Calculated properties

crystal & system & method & remark & log₁₀ of the rate coefficient in cm³ molecule⁻¹ s⁻¹ at 100 °C in the high-pressure limit & log₁₀ of the rate coefficient in cm³ molecule⁻¹ s⁻¹ at 200 °C in the high-pressure limit & log₁₀ of the rate coefficient in cm³ molecule⁻¹ s⁻¹ at 300 °C in the high-pressure limit & log₁₀ of the rate coefficient in cm³ molecule⁻¹ s⁻¹ at 400 °C in the high-pressure limit \\
\hline
gas-phase ligand exchange Al(CH3CH(CH3)O)(CH3)2 + SiH2Cl2 → Al(CH3CH(CH3)O)(CH3)Cl + SiH2ClCH3 & - & transition-state theory with Eckart tunneling on PW6B95-D3(BJ)//ωB97X-D3(BJ) & not checked against measurements & -24.9 & -23.1 & -21.8 & -20.9 \\
gas-phase reaction Hf(CH3)2Cp2 + SiH3OH → Hf(OSiH3)(CH3)Cp2 + CH4 & second reactant: a molecular model of a lone silanol, in its smallest model; surface modeled: silica & transition-state theory with Eckart tunneling on r2SCAN-D4//ωB97X-D3(BJ) & not checked against measurements & -17.5 & -17.2 & -17.0 & -16.9 \\